Task: estimate the r2SCAN meta-GGA result for the hydrogen interstitial complexed with a missing antimony atom (Hᵢ–v_{Sb}) in gallium(III) antimonide (GaSb) (q = 0).
Answer: average Bader charge of 2 Sb atoms 4.8 Å from the defect center -0.33 e, q_Bader(Ga) for one atom 5.3 Å from the defect center 0.29 e and q_Bader(Ga) for one atom 5.7 Å from the defect center 0.30 e

Q: What does r2SCAN meta-GGA give for Sb migration by the vacancy mechanism in RuTi in Pm-3m (on Ru's site, paired with a vacancy of Ru) (remark: a structure wasn't relaxed in its final electronic state)?
A: The Bader charge on Sb in the most stable configuration is -1.14 e, the magnetic moment of the antimony atom in the minimum-energy configuration is 0 μ_B, the ground-state relaxation volume is 4.7 Å3, the closest Sb-Ti contact in the lowest-energy structure is 2.75 angstrom and the closest Sb-Ru contact in the lowest-energy structure is 3.06 angstrom.

Q: What does r2SCAN meta-GGA give for an antimony atom occupying a silicon lattice site (SbSi) in rhodium monosilicide (RhSi) in No. 62?
A: The Bader charge on Sb is 0.59 e, the Sb site moment, m(Sb) is 0 μ_B, the V_rel is 9.9 Å3, the minimum Sb-Rh distance is 2.54 angstrom and the minimum Sb-Si distance is 2.78 angstrom.

Task: estimate the r2SCAN meta-GGA result for Sb on Mo's site in Mo3Si in Pm-3n.
Answer: Bader charge on Sb -0.07 e, Sb site moment, m(Sb) 0 μ_B, V_rel 7.4 Å3, minimum Sb-Mo distance 2.49 angstrom and minimum Sb-Si distance 2.82 angstrom

Task: estimate the r2SCAN meta-GGA result for vacancy-assisted antimony migration in titanium trialuminide (TiAl₃) in No. 139 (substitutional on the Al site, paired with V_Al).
Answer: Bader charge on Sb in the most stable configuration -1.68 e, magnetic moment of the antimony atom in the minimum-energy configuration 0 μ_B, ground-state relaxation volume 3.7 Å3, closest Sb-Al contact in the lowest-energy structure 2.77 angstrom and closest Sb-Ti contact in the lowest-energy structure 2.84 angstrom